Task: estimate the revPBE+D3 result for o-lithium tetrahydroborate.
Answer: unit cell dimension a 6.662 Å, lattice parameter b 4.256 Å and c 6.533 Å